Calculated properties

| Compound | Space group | Case | Theory | Unit cell dimension a [angstrom] | Mean dopant–neighbour distance over the 4 closest atoms [angstrom] | Change in cell volume per atom [%] |
|---|---|---|---|---|---|---|
| zinc-blende AlAs | F-43m | Sn substituting for Al, 25% Sn | r2SCAN meta-GGA | 5.815 | 2.677 | 7.515 |